{"formula": "ZrSn2S6", "sg": "C2/m", "case": "sheet, 2 layers", "xc": "PBE+D3(BJ)", "calculated smallest direct gap [eV]": 1.282}
{"formula": "Zr₂N (zirconium nitride)", "sg": "#136", "case": "(001) face, 8.2 Å film", "xc": "PBEsol", "density of states within about 0.2 eV of the Fermi level [states/eV per atom]": 0.875}